DFT results

At the r²SCAN+rVV10 level, schmitterite (uranyl tellurite) (Pbcm, #57) shows a mean U Bader volume of 14.4 Å^3, a mean Te Bader volume of 17.6 Å^3 and a mean O Bader volume of 14.4 Å^3.
At the r²SCAN level, Mg2Ni2PtZn5 (P4/mbm, #127) shows a reflectance at a wavelength of 450 nm of 55 %, a reflectance at a wavelength of 550 nm of 57 %, a reflectance at a wavelength of 633 nm of 60 % and a reflectance at a wavelength of 650 nm of 60 %.